{"compound": "AgBiSBr2", "space_group": "Cmcm, orthorhombic", "method": "r2SCANh", "calculated Eg [eV]": 1.30}
{"compound": "La2YRh3C6", "space_group": "C2, monoclinic", "method": "rev-vdW-DF2", "calculated Eg [eV]": 0.00}
{"compound": "NaAlS2", "space_group": "C2, monoclinic", "method": "hybrid DFT (HSE06)", "calculated Eg [eV]": 4.36}
{"compound": "Na2TlInF6", "space_group": "R3, rhombohedral", "system": "strained +3% in shear between [0001] and [11-20]", "method": "DFT (LDA)", "calculated Eg [eV]": 3.77}